Computed values

Formula; Space group; Case; Theory; Remark; Highest zone-center phonon [cm⁻¹]; expt.
white tin (Sn); -; uniaxially strained by +1% along [100]; optB88-vdW; without LO-TO splitting; 103; Sn (β-Sn, I41/amd): highest zone-centre phonon 126.6 cm⁻¹ (Γ5 mode, zero-pressure value of fit to pressure data, Raman spectroscopy)
Sn2HfSiO6; R3; -; r²SCAN+rVV10; without LO-TO splitting; 717; -